DFT results

Crystal & System & Method & Remark & Initial-state Zn 1s binding-energy shift (relative to its element's mean in the defect-free film) [eV] & Initial-state Zn 1s binding-energy shift (relative to the same atom without the defect) [eV] \\
\hline
InGaZnO$_4$ (amorphous) & Zn atom (with a share of the trapped electrons; neighbours O at 2.01, 2.02, 2.20 and 2.35 Å; nearest metal Zn at 2.38 Å; 4.31 Å from the defect) at interstitial H (charge -1; as a hydroxyl; nearest metals Zn at 2.5 Å, Ga at 2.7 Å, Zn at 2.7 Å, In at 2.8 Å and Zn at 2.8 Å) & r²SCAN & not checked against measurements; a learned potential made the glass; metals trap two of the electrons, and in HSE06 such forms are almost never as stable as charge +1; includes a lasting rearrangement of the glass; without the cell's charged background, about 0.2 eV higher per unit of positive charge; with the core hole its sign may differ & 0.66 & 0.72 \\